With DFT (r2SCAN), we obtain for an O atom (bonded to 3 In; 3.46 Å from the defect) at interstitial H (charge -1; as a hydroxyl; nearest metals Zn at 2.5 Å, In at 2.5 Å, In at 2.6 Å, Zn at 2.6 Å and In at 3.6 Å) in low-density a-InGaZnO4 (ρ = 5.24 g/cm³) (remark: not checked against measurements; a learned potential made the glass; metals trap two of the electrons, and in HSE06 such forms are almost never as stable as charge +1; includes a lasting rearrangement of the glass; without the cell's charged background, about 0.2 eV higher per unit of positive charge; with the core hole its sign may differ) an O 1s BE shift (initial state only) vs. mean O BE of the defect-free film of 0.05 eV and an O 1s binding energy shift without final-state effects, relative to the same atom in the absence of the defect of 0.11 eV.